| formula | case | method | remark | molecular adsorption energy (negative if bound) [eV] |
|---|---|---|---|---|
| amorphous SiO2 with 4.1 F per nm² | MoOCl4 adsorbed, 1.45 nm² cell | rev-vdW-DF2//r2SCAN+rVV10 | not checked against measurements; one patch of a glass that a learned potential made; the slab has a lower form | -0.55 |